DFT results

compound; symmetry; theory; E_mix (ref. Pt₄Pd and Pt₄Au, both R-3m) [meV per atom]
Pt12PdAu2; C2/m; DFT (PBEsol); -3.951